First-principles data

HF-promoted aqueous Si–Cl hydrolysis in Si(SiH3)3–Cl (a model cluster for Si after halogen etching) (adduct-free direct alternative to the lowest reaction path identified, at 1 M etchant with 3 more explicit waters) was studied in ωB97M-V/SMD//B3LYP-D4 (remark: this method missed its lab check), where its Δ‡G at 25 °C (greatest increase from the reactants or any preceding local minimum) equals 41.6 kJ/mol.